Crystal; Space group; Case; Theory; Remark; Result
α-quartz silica; -; native O interstitial (O_i), -1 charge state, S = 1/2, symmetry close to C1; DD-PBE0 on HSE06 geometries; -; "N↑ − N↓ summed over all O atoms 1.04 electrons; N↑ − N↓ summed over all Si atoms -0.04 electrons"
monoclinic ZrO2; P21/c; vacancy of O next to a vacancy of O, charge +1, spin 1/2, on the O site with 4 Zr at a mean 2.21 Å and the O site with 3 Zr at a mean 2.09 Å, about C1 symmetry; r²SCAN on HSE06 geometries; -; "N↑ − N↓ summed over all O atoms 0.31 electrons; N↑ − N↓ summed over all Zr atoms 0.69 electrons"
tetragonal strontium titanate; I4/mcm; missing Sr atom (VSr), -1 charge state, S = 1/2, symmetry close to C1; hybrid DFT (HSE06); "this charge is never the stable one; some of the distortion may be the host's own"; "N↑ − N↓ summed over all O atoms 1.07 electrons; N↑ − N↓ summed over all Sr atoms -0.01 electrons; N↑ − N↓ summed over all Ti atoms -0.06 electrons"
rutile titanium dioxide; P4_2/mnm; oxygen–titanium divacancy (VO–VTi), -1 charge state, S = 1/2, symmetry close to C1; PBEsol on HSE06 geometries; this charge is never the stable one; "N↑ − N↓ summed over all O atoms 1.08 electrons; N↑ − N↓ summed over all Ti atoms -0.09 electrons"